At the r2SCAN+rVV10 level, K2TlAsCl6 in R3 shows a theoretical band gap of 2.39 eV. At the hybrid DFT (HSE06) level, Co3B7O13Cl in R3c shows a theoretical band gap of 4.94 eV. According to hybrid DFT (HSE06), Rb2CeSe3 in C2/m has a theoretical band gap of 1.91 eV. According to hybrid DFT (HSE06), Na8HfSb4 in Fd-3m has a theoretical band gap of 1.93 eV.